First-principles data

compound	space group	method	calculated photodiode band gap [eV]
cubic HgMg3Te4	P-43m, No. 215	HSE06, with r2SCAN's spin-orbit correction	1.74